According to r2SCAN+rVV10, a neutral In-on-S antisite (4-fold site) in Co4InS8 in F-43m (26-atom cell, from the pure elements) (remark: doubtful: it includes the strain energy of another functional's geometry) has a formation enthalpy of 1.65 eV. According to BLYP, Cu_Sn (q = 0) (site 1 of 2) in Ag2Cu3NiSn2 in Pmm2 (32-atom supercell, referenced to the pure elements) (remark: doubtful: it includes the strain energy of another functional's geometry) has a formation enthalpy of -0.74 eV. At the LDA level, Zr_i (q = 0) in ZrGaAl in Pnma (24-atom supercell, referenced to the pure elements) (remark: doubtful: it includes the strain energy of another functional's geometry) shows a formation enthalpy of 5.06 eV. According to HSE06, V_Sb (q = 0) (next to 2 Al and 2 Ga) in Ga4Al3Sb7 in R3 (28-atom supercell, referenced to the pure elements) (remark: doubtful: it includes the strain energy of another functional's geometry) has a formation enthalpy of 3.81 eV.